Computed values

At the PET-MAD-S 1.6 (machine-learned potential) level, LaTiAu2Ga (I-4m2) shows a heat of formation of -0.63 eV atom⁻¹.
At the HSE06 level, Ca3HgF8 (Pm-3m) shows a calculated Eg of 5.12 eV.
At the r²SCAN level, TiRuNiAl (P4mm) shows a ΘD (elastic) of 520.3 K.
At the r2SCANh level, SnGe2N4 (Imma) ((010) biaxial strain, ε = +1%) shows a calculated minimum direct band gap of 1.841 eV.
At the r²SCAN level, ordered Mg0.25Zn0.75Te (P-43m) shows a maximum zone-centre vibrational frequency of the computational cell of 278.9 cm^-1.
According to DD-RSH-CAM, NaBeN (P63/mmc) has a calculated minimum direct band gap of 2.999 eV.
At the LDA level, SrCaPt2Ga (Imm2) (-1.5% equibiaxial strain in (010), other strain components zero) shows a DOS near EF (about ±0.2 eV) of 0.397 states/eV per atom.
According to HSE06, CsNaMgSe2 (I-4m2) has a cell parameter a of 4.558 angstrom, a c-axis lattice parameter of 14.88 angstrom, a mass per unit volume of 3.632 g/cm^3 and a mean nearest-neighbour (NN) spacing of 2.954 angstrom.
At the PBEsol level, HfTiZr2N (Pmmm) shows a DOS near EF (about ±0.4 eV) of 0.928 states/eV per atom, a maximum zone-centre vibrational frequency of the computational cell of 560.4 cm^-1 and a ΔH_mix relative to Hf2Zr2N (P4/mmm) and Ti2Zr2N (P4/mmm) of -3.010 meV/atom.
At the rVV10 level, ReVS3Se (P3m1) shows a DOS near EF (about ±0.2 eV) of 0.966 states/eV per atom, a G_VRH of 29.03 GPa, an aggregate Young's modulus Y (VRH) of 73.24 GPa, an elastic constant C11 of 120.3 GPa, an elastic constant C12 of 19.11 GPa and an elastic constant C13 of 27.62 GPa.
According to rVV10, TiPt2S3Se3 (P3m1) (remark: without LO-TO splitting) has a highest-frequency Γ mode without LO–TO splitting of 308 cm^-1.
At the r2SCAN+SOC level, Mg3Pd4In2 (P-3m1) shows a heat of formation of -0.63 eV atom⁻¹.